At the LAK ΔSCF on r2SCAN geometries level, an In atom (neighbours O at 2.11, 2.19, 2.21, 2.23 and 2.41 Å; H at 1.76 Å; nearest metal Ga at 3.01 Å; 1.76 Å from the defect) at interstitial H (charge -1; as H on metal; nearest metals In at 1.8 Å, In at 2.8 Å, Zn at 3.1 Å, Ga at 3.1 Å and Zn at 3.3 Å) in amorphous InGaZnO4 quenched at 270 K/ps (remark: not checked against measurements; a learned potential made the glass; usually not the lowest form at this charge; without the cell's charged background, about 0.2 eV higher per unit of positive charge) shows a ΔEB(In 3d) with respect to the pristine-film In average of -0.66 eV.